SiO2 on Si0.75Ge0.25(110) strained to Si, Si dangling bond (backed by three Si, a centre of the Pb family) near the interface, 0.9 Å into the Si0.75Ge0.25 from interface 1, total charge +1, reaction: Si-H → bare Si + H in a nearby bond by r2SCAN + harmonic transition-state theory (remark: one path at one site in one model; only H's modes are counted; no tunnelling; the same calculation in HSE06 missed its lab check) -> kinetic isotope effect on the reverse rate, hydrogen over deuterium (at 125 °C) 1.9, kinetic isotope effect on the reverse rate, hydrogen over deuterium (at 400 °C) 1.6